Within r2SCAN+rVV10, Cd2TeSe (P3m1) (at 300 K) is found to have a lattice thermal conductivity along the a axis within a single 100 nm grain of 2.0 W/(m·K), a κ_L ∥ b (within one 100 nm grain) of 2.0 W/(m·K) and an intragranular κ_lat along the c axis (grain size 100 nm) of 1.7 W/(m·K).